{"formula": "zinc-blende AlSb(110)/TiSi2-type RuAl2(111)", "xc": "r2SCAN+rVV10 with HSE06 band edges", "valence band offset of the film with respect to the substrate [eV]": -0.851, "conduction band offset of the film with respect to the substrate [eV]": 0.110}
{"formula": "fcc Ag(111)/hexagonal Si3N4(0001) interface", "xc": "r2SCAN+rVV10 with HSE06 band edges", "remark": "this method failed a lab check: a barrier's change between two metals on one substrate", "electron Schottky barrier [eV]": 4.51, "hole Schottky barrier [eV]": 1.28}
{"formula": "β-AlGaO3/β-Al1.25Ga0.75O3 on β-Al0.25Ga1.75O3(−201)", "xc": "a dielectric-dependent hybrid+SOC", "remark": "this method failed a lab check: barrier for holes", "valence band offset of the first layer with respect to the second layer [eV]": 0.108}
{"formula": "cubic ScN(100)/cubic SiC2N4(100), lattice match 2", "xc": "r2SCAN+rVV10 with HSE06 band edges", "valence band offset of the film with respect to the substrate [eV]": 1.11, "conduction band offset of the film with respect to the substrate [eV]": -3.53}